* O₂_ads → 2 O_ads on Rh(111) (PF₃ precoverage = 3.0 nm⁻²), 1.01 nm² surface supercell: rev-vdW-DF2 d(O–O) at the saddle point for the bond being cleaved 1.65 Å, magnitude of the TS imaginary frequency with the slab atoms held fixed 406 1/cm, net Bader charge of the adsorbate at the transition state -0.88 e, ZPE correction to the forward barrier -0.03 eV
* near-interface O vacancy in Al₂O₃/Al₀.₂₅Ga₀.₇₅N(0001), 0.8 Å into the amorphous Al2O3 from interface 1, the Ga face, (0001), of Al0.25Ga0.75N against Al2O3, at a site bonded to 2 Al + 1 Ga, Fermi level at the VBM of Al0.25Ga0.75N, against O2 molecules: HISS (remark: one site in one model; not checked against measurements) formation energy of the +1 charge state 3.10 eV, formation energy of the 0 charge state 5.66 eV
* AlH2I adsorbed on Al/Cu-terminated η2-CuAl(001) (axes b < c < a): r²SCAN+rVV10//rev-vdW-DF2 (remark: the same calculation in rev-vdW-DF2 missed its lab check on binding energies) adsorption Gibbs free energy ΔG_ads(T, p) at T = 200 °C and p = 10 Pa, harmonic approximation -1.11 eV, adsorption Gibbs free energy ΔG_ads(T, p) at T = 300 °C and p = 10 Pa, harmonic approximation -0.84 eV, adsorption Gibbs free energy ΔG_ads(T, p) at T = 400 °C and p = 10 Pa, harmonic approximation -0.58 eV
* the aqueous equilibrium [Mg(C6H4O2)(H2O)4] ⇌ [Mg(C6H4O2)(OH)(H2O)2]⁻ + H2O + H⁺, ligand, in any protonation state: catecholate: PBE0-D3(BJ)/SMD//B3LYP-D4 with 12 explicit outer waters (remark: the same calculation in ωB97M-V/SMD missed its lab check; the method's mean absolute error on like measurements is 2.2 log units) acid dissociation constant (pKa) at 25 °C 10.7
* amorphous Ga₂O₃, Ga atom (neighbours O at 1.86, 1.99, 2.02 and 2.03 Å; nearest metal Ga at 2.92 Å; 1.67 Å from the defect) with the most spin in its sphere at an O vacancy holding one H (charge 0; as H on metal; the missing O was bonded to 3 Ga; nearest metals Ga at 1.5 Å, Ga at 1.7 Å, Ga at 2.7 Å, Ga at 2.8 Å and Ga at 3.4 Å): LAK on r²SCAN geometries (remark: not checked against measurements; a learned potential made the glass; the isotropic part lacks core polarization; this form is never the stable one in HSE06) a_iso for ⁶⁹Ga 2549 MHz, gallium-69 principal hyperfine value of least magnitude 2475 MHz, ⁶⁹Ga hyperfine coupling Ayy (intermediate-magnitude principal value) 2478 MHz, gallium-69 principal hyperfine parameter A of largest magnitude 2692 MHz
* polar orthorhombic HfO₂ (space group No. 29), Sr_Hf–Sr_Hf pair, charge -1, spin 1/2, about C1 symmetry, nucleus: Sr with 8 O at 2.31 to 3.12 Å, part of the defect, 3.35 Å from the atom with the most spin: DD-PBE0 on HSE06 geometries (remark: the electron may be partly the host's own) ⁸⁷Sr quadrupole coupling e²Qq/h -60.9 MHz, spin density integrated over the atom's Voronoi cell 0.000 electrons
* HfZrO₄ (space group No. 7), W_Hf–Oᵢ pair, polar orthorhombic phase, Hf and Zr in alternate (001) planes, charge +2, at a 3-fold site of O, C1 symmetry, atom: the defect's O, with 1 O, 2 Zr and 1 Hf as neighbours: DFT-r2SCAN on-site force constant along the stiffest axis (all other atoms fixed) 29.0 eV/Å², self-force constant along the middle principal axis with the rest of the lattice frozen 17.9 eV/Å², on-site force constant along the softest direction (all other atoms fixed) 5.37 eV/Å²
* atomic H adsorbed on Ni-terminated δ-Ni2Si(100) (axes b < a < c) precovered with 7.6 H per nm², 1.05 nm² cell: rev-vdW-DF2 (remark: this method missed its lab check on clean surfaces) formation energy referenced to gas-phase H₂ -0.14 eV, adsorption energy penalty vs. the clean surface (positive = weaker binding) 0.13 eV
* amorphous SiO₂ with 4.1 OH groups/nm², surface O atom (bonded to Si, and to Mo of the adsorbate; 0.4 Å below the adsorbate-free surface's top heavy atom) beside the adsorbed product of the step O-H* + O-MoCl4* → (O)2MoCl3* + HCl (earlier: MoCl5 binds at O-H and loses Cl as HCl), areal coverage of 0.69 per square nanometer: r²SCAN on r²SCAN+rVV10 geometries (remark: one small patch, and a learned potential made the glass; the surface is metastable, as it has a lower form; the product may have lower forms) Q_Bader of O (ground state) -1.29 e, final-state Bader charge of O, including the core-hole charge -0.80 e
* second reaction intermediate in the oxidation of the In–N bond of an InCl₂(H₂O)-NH₂ cluster (model of InN) by Br₂ in water, 3 further explicit waters, etchant at 1 mol/L, multistep oxidation; at this point: with the bond whole and no new group other than water on the metal after the oxidant has split: ωB97M-V/SMD//B3LYP-D4 Wiberg bond index of the In–N bond to the leaving group 0.29, net atomic charge of the indium centre from intrinsic atomic orbitals 1.31 e, q_IAO(leaving N) -0.69 e
* amorphous In-Ga-Zn oxide (In:Ga:Zn = 1:3:2), Ga atom (with a share of the trapped electrons; neighbours O at 1.92, 1.93 and 1.94 Å; nearest metal Zn at 2.56 Å; 1.55 Å from the defect) at an O vacancy (charge 0; the missing O was bonded to 2 Ga and 2 Zn; nearest metals Zn at 1.5 Å, Ga at 1.5 Å, Zn at 2.3 Å, Ga at 2.3 Å and Ga at 3.5 Å): LAK ΔSCF on r²SCAN geometries (remark: not checked against measurements; a learned potential made the glass) Ga 2p core-level binding energy shift relative to the Ga average in the defect-free film -0.58 eV
* amorphous InGaZnO₄ with 6.9 OH/nm², band of the antisymmetric deformation of CH3 bonded to Si (4 modes per cell) at the reacting site after the step O-H* + O-SiMe2(NMe2)* → (O)2SiMe2* + HNMe2 (earlier: SiMe2(NMe2)2 binds at O-H and loses NMe2 as HNMe2), 1.2 nm² supercell: r²SCAN+rVV10 (remark: such values missed their lab check in r2SCAN+rVV10; one small patch, and a learned potential made the glass; the product may have lower forms) harmonic freq. (intensity-weighted avg.) 1447 1/cm, harmonic frequency with H replaced by D 1044 1/cm